Computed values

formula, space group, functional, V_zz at the K nucleus [×10²¹ V/m²], asymmetry parameter η of the K EFG tensor, absolute value of the nuclear quadrupole coupling constant of potassium [MHz], highest zero-field quadrupole resonance frequency of the K nuclei [MHz], V_zz at the Sc nucleus [×10²¹ V/m²], asymmetry parameter η of the Sc EFG tensor
K3Sc3TiS8, R-3m, r2SCAN, -2.85, 0.36, 4.15, 2.12, 0.64, 0.78